Simulation summary

Within r²SCAN, Cr2Sc2Ba3As2O5 (I4/mmm) is found to have a ρ_calc of 5.52 g/cm³, an energy above the lowest-energy combination of other phases of -21 meV/atom, an atomisation energy per atom of 5.43 eV per atom and a Fermi-level density of states of 0.32 per eV per atom.

Within r²SCAN, Ba4Fe3HfO12 (Im-3) is found to have an energy of the lowest non-ferromagnetic order relative to the ferromagnetic state of 11 meV per magnetic atom.

Within GGA-PBE, GdLiO2 (Pnma) is found to have a ρ_calc of 6.19 g/cm³, an energy above the lowest-energy combination of other phases of -6 meV/atom and an atomisation energy per atom of 5.74 eV per atom.

Within r2SCAN+rVV10, KBe4As3 (P4/mmm) is found to have a formation energy per atom of -0.36 eV per atom.